{"formula": "orthorhombic (Pca2_1) HfO2(001) ferroelectric capacitor with Ti-terminated TiC(111) electrodes at zero bias", "case": "single-domain slab with 8 cation planes, rock-salt-structured TiC strained to match it, abrupt contacts, P = 0 for cubic fluorite", "xc": "r²SCAN+rVV10", "remark": "not checked against measurements", "second in-plane principal strain ε_2 of the electrode lattice-matched to the film (tension positive) [%]": -1.5, "major principal strain imposed on the electrode to fit the film (positive in tension) [%]": -1.3}
{"formula": "a shorted capacitor of tetragonal (P42/nmc) Hf0.5Zr0.5O2 (100) between Ru(0001) electrodes", "case": "8 cation planes thick, ordered alloy, clamped to the polar phase's lattice, pseudocubic indices, fourfold axis in the plane along the polar phase's long axis, hcp Ru strained to fit the film, abrupt single-domain model", "xc": "r²SCAN+rVV10", "remark": "not checked against measurements", "second in-plane principal strain ε_2 of the electrode lattice-matched to the film (tension positive) [%]": -5.9, "major principal strain imposed on the electrode to fit the film (positive in tension) [%]": 2.7}